Computed values

Task: estimate the RPBE//rev-vdW-DF2 result for the SiClI$_{2}$–MoSi$_{2}$(110) adsorption system (tetragonal substrate, molybdenum/silicon surface termination) (remark: the same calculation in rev-vdW-DF2 missed its lab check).
Answer: formation energy with HCl(g), SiH$_{4}$(g), HI(g) and H$_{2}$(g) as reference species -3.35 eV

Q: What does r2SCAN+rVV10//rev-vdW-DF2 give for RuO on CO/Ru(0001) at a precoverage of 3.9 CO/nm² (A = 1.02 nm²) (remark: the same calculation in rev-vdW-DF2 missed its lab check on clean surfaces)?
A: The formation energy w.r.t. Ru(s) + H$_{2}$O(g) + H$_{2}$(g) is 1.23 eV and the shift in adsorption energy vs. the clean surface (positive if weaker) is -0.08 eV.

Task: estimate the optB88-vdW//rev-vdW-DF2 result for SiH on W(110) (remark: the same calculation in rev-vdW-DF2 missed its lab check).
Answer: E$_{f}$ (vs. SiH$_{4}$(g), H$_{2}$(g)) -1.54 eV

Q: What does optB88-vdW//rev-vdW-DF2 give for the MoNF$_{3}$ adsorbate on the mixed molybdenum/nitrogen termination of beta-Mo$_{2}$N(001) (remark: the same calculation in rev-vdW-DF2 missed its lab check)?
A: The formation energy relative to Mo(s), HF(g), NH$_{3}$(g) and H$_{2}$(g) is -4.61 eV.